Computed values

At the LAK on r2SCAN geometries level, an O atom (bonded to 3 Ga; 3.20 Å from the defect) at interstitial H (charge -1; as H on metal; nearest metals Ga at 1.6 Å, Ga at 2.7 Å, Zn at 2.8 Å, Zn at 3.0 Å and Ga at 3.0 Å) in a-GaZnO (Ga:Zn = 2:1) (remark: such values missed their lab check; a learned potential made the glass; usually not the lowest form at this charge; includes a lasting rearrangement of the glass) shows a ¹⁷O quadrupolar coupling constant C_Q of 5.63 MHz.
At the r2SCAN level, an O atom (bonded to 1 In, 1 Ga and 1 Zn; to 2 In, 1 Ga and 1 Zn without the defect; 3.29 Å from the defect) at an O vacancy (charge 0; the missing O was bonded to 2 In and 1 Zn; nearest metals In at 1.9 Å, Zn at 2.3 Å, Zn at 2.6 Å, In at 2.7 Å and Zn at 3.2 Å) in In-Ga-Zn oxide (amorphous, 2:1:2 metal atomic ratio) (remark: such values missed their lab check; a learned potential made the glass; it may ionize in a larger cell) shows a ¹⁷O quadrupolar coupling constant C_Q of 5.13 MHz and an EFG asymmetry parameter η of 0.55.
At the LAK on r2SCAN geometries level, an O atom (bonded to 4 Zn; 2.93 Å from the defect) at an O vacancy holding one H (charge +1; as H on metal; the missing O was bonded to 2 In and 2 Zn; nearest metals Zn at 1.8 Å, In at 2.0 Å, In at 2.5 Å, Zn at 2.7 Å and In at 3.5 Å) in In-Ga-Zn oxide (amorphous, 2:1:3 metal atomic ratio) (remark: such values missed their lab check; a learned potential made the glass) shows a ¹⁷O quadrupolar coupling constant C_Q of 1.13 MHz.
According to r2SCAN, an O atom (bonded to 2 In, 1 Ga and 1 Zn at 1.99 to 2.29 Å) in In-Ga-Zn oxide (amorphous, 1:2:1 metal atomic ratio) (quenched sample no. 7, free of defects) (remark: such values missed their lab check; a learned potential made the glass) has a ¹⁷O quadrupolar coupling constant C_Q of -2.67 MHz and an EFG asymmetry parameter η of 0.84.
At the LAK on r2SCAN geometries level, an O atom (bonded to 2 In and 2 Zn; 2.75 Å from the defect) at an O vacancy holding one H (charge +1; as H on metal; the missing O was bonded to 2 In and 2 Zn; nearest metals In at 1.9 Å, Zn at 2.0 Å, Zn at 2.4 Å, In at 2.6 Å and Ga at 3.5 Å) in amorphous In-Ga-Zn oxide (In:Ga:Zn = 5:1:3) (remark: such values missed their lab check; a learned potential made the glass) shows a ¹⁷O quadrupolar coupling constant C_Q of 2.43 MHz.
At the r2SCAN level, an O atom (bonded to 1 In and 2 Ga; 3.57 Å from the defect) at interstitial H (charge +1; as a hydroxyl; nearest metals Ga at 2.3 Å, Ga at 2.4 Å, In at 2.5 Å, Ga at 3.0 Å and In at 3.0 Å) in a-InGaO (In:Ga = 1:2) (remark: such values missed their lab check; a learned potential made the glass) shows a ¹⁷O quadrupolar coupling constant C_Q of 5.78 MHz and an EFG asymmetry parameter η of 0.15.
At the HSE06 on r2SCAN geometries level, an O atom (bonded to 4 Zn; 3.16 Å from the defect) at an O vacancy holding one H (charge -1; as H on metal; the missing O was bonded to 1 Ga and 3 Zn; nearest metals Ga at 1.6 Å, Zn at 1.8 Å, Zn at 2.1 Å, Zn at 2.7 Å and Ga at 3.2 Å) in a-GaZnO (Ga:Zn = 1:5) (remark: such values missed their lab check; a learned potential made the glass; metals trap two of the electrons, and in HSE06 such forms are almost never as stable as charge +1) shows a ¹⁷O quadrupolar coupling constant C_Q of 4.77 MHz.
At the HSE06 on r2SCAN geometries level, an O atom (bonded to 2 In and 1 Ga; 3.84 Å from the defect) at interstitial H (charge -1; as H on metal; nearest metals In at 1.8 Å, Ga at 2.5 Å, Ga at 2.7 Å, Ga at 2.9 Å and Ga at 3.0 Å) in a-InGaO (In:Ga = 1:5) (remark: such values missed their lab check; a learned potential made the glass; usually not the lowest form at this charge) shows a ¹⁷O quadrupolar coupling constant C_Q of 5.46 MHz.